Simulation summary

* GaIr₃La₆ (102̄) (P2₁/m, monoclinic): DFT-r2SCAN γ_surf 0.75 J/m2
* F₇OPSn (Pbca, orthorhombic), substitutional Bi impurity at the Sn site: the study of a defect in HSE06 (with r2SCAN+rVV10's lattice and size correction) E_C − E_D (HSE06) 5.06 eV, E_A − E_VBM of the defect (HSE06) 2.89 eV, ionisation energy of the defect's deepest level with respect to the nearer band edge (HSE06) 2.89 eV
* AsBSi₂ (R3m, rhombohedral): DFT-r2SCAN bulk elastic modulus 106 GPa
* gamma-calcium orthogermanate: DFT-r2SCAN E_f -2.80 eV per atom
* RbC₄O₃N₂H₄I (P2₁/c, monoclinic): r2SCAN, with faces that a learned potential relaxed and DFT didn't 5 nm particle formation energy from slabs optimized with a machine learning potential rather than DFT -0.709 eV per atom
* CaCu4Sn2 (I4/mcm), (100) surface: RPBE DFT (RPBE) adsorption energy for H* 0.05 eV, OH adsorption energy using the revised PBE functional of Hammer, Hansen and Nørskov -0.78 eV, RPBE ΔΔE_ads (H − OH) 0.84 eV
* Sr6BiAl(BO3)6 (R-3): DFT-r2SCAN net spin moment 0.00 μ_B/atom
* AgCd32Be7Te40 (I-4): r2SCAN+rVV10 mean atomic volume 31.9 Å³ per atom
* CaHf₁₅O₃₁ (P1, triclinic): DFT-HSE06 bandgap calculated with spin–orbit coupling (SOC) 4.67 eV
* monoclinic Ba₂BiO₆Ta: r2SCAN+rVV10 net spin moment 0.00 μ_B/atom
* In₅MgZr₂ (Pbam, orthorhombic): DFT-r2SCAN elongation of the Wulff shape 1, degree of flatness of the equilibrium particle shape 1.03, relative area of the most exposed facet family in the Wulff construction 46.5 %, average surface energy of the equilibrium crystal shape 0.75 J/m2, formation energy of a 5 nm nanoparticle -0.204 eV per atom, sphericity of the equilibrium crystal shape 0.88
* CdC₄N₂H₁₀Cl₄F₆ (C2/c, monoclinic): DFT-HSE06 calculated min. direct gap 5.17 eV